Calculated properties

At the r2SCAN+rVV10 with HSE06 band edges level, orthorhombic strontium indate (001)/cubic cesium hydride (100) shows a barrier height for holes going from SrIn2O4 to CsH of -1.20 eV and a barrier height for electrons going from CsH to SrIn2O4 of -0.93 eV. According to r2SCAN+rVV10, the boron oxide (01−11)/chromium (110) interface (remark: this method failed a lab check: a work of adhesion's change between two substrates) has a reversible work per unit area to separate the interface into two free surfaces of 0.77 J m⁻², an adhesion energy Wad (capped at twice the metal's surface energy) of 0.77 J m⁻² and a contact angle of 139 degrees.